Simulation summary

* InGaZnO4 (amorphous, quench rate = 3 K/ps), O atom (bonded to 1 In, 2 Ga and 1 Zn; to 1 In, 1 Ga and 1 Zn without the defect; 3.46 Å from the defect) at an O vacancy (charge +2; the missing O was bonded to 1 In, 1 Ga and 2 Zn; nearest metals Zn at 1.8 Å, Zn at 1.8 Å, Ga at 2.7 Å, In at 3.0 Å and Zn at 3.0 Å): HSE06 on r2SCAN geometries (remark: such values missed their lab check; a learned potential made the glass; includes a lasting rearrangement of the glass) ¹⁷O QCC (C_Q) -1.98 MHz